First-principles data

| crystal | symmetry | system | measured | theory | remark | result |
|---|---|---|---|---|---|---|
| Sc2Si4O11 | P-1, no. 2 | on the lattice of Al2Si4O11 | - | r²SCAN+D3(BJ) | without LO-TO splitting | highest Γ-point phonon frequency 1125 cm^-1 |
| In2O3 (indium oxide) | R-3, no. 148 | - | In2O3 (cubic, Ia-3): band gap 2.8 eV | GW (G0W0@HSE06) | - | calculated bandgap energy 3.02 eV |